DFT results

hexagonal Nb$_{2}$Cu$_{3}$Ti in P6$_{3}$/mmc, no. 194 by MACE-MPA-0 (machine-learned potential) => shear modulus (Hill average) 46.50 GPa, Young's modulus (Hill average) 125.8 GPa, elastic constant C11 215.7 GPa, elastic constant C12 125.6 GPa, elastic constant C13 99.10 GPa, elastic constant C33 206.4 GPa
YInF6 in R-3 by DFT (PBEsol) => shear modulus (Hill average) 16.42 GPa, Young's modulus (Hill average) 15.54 GPa, elastic constant C11 28.80 GPa, elastic constant C12 -27.89 GPa, elastic constant C13 1.25 GPa
rhombohedral HgS in R3m, no. 160 by PET-OMat-S (machine-learned potential) => shear modulus (Hill average) 16.25 GPa, Young's modulus (Hill average) 43.87 GPa, elastic constant C11 71.96 GPa, elastic constant C12 40.23 GPa, elastic constant C13 32.93 GPa, elastic constant C33 82.81 GPa
tetragonal IrPd$_{4}$Zn$_{5}$ in P4/mmm, no. 123 by PET-MAD-S 1.6 (machine-learned potential) => shear modulus (Hill average) 44.03 GPa, Young's modulus (Hill average) 120.0 GPa, elastic constant C11 164.9 GPa, elastic constant C12 144.6 GPa, elastic constant C13 128.0 GPa, elastic constant C33 177.3 GPa